{"compound": "perovskite BaZrO3 with 1 Zr replaced by Y and 1 O by F in a supercell of 8 formula units", "system": "energetically most favorable arrangement found, stress-free monoclinic cell (Cm)", "method": "r2SCAN+rVV10", "remark": "not checked against measurements", "theoretical band gap [eV]": 3.71}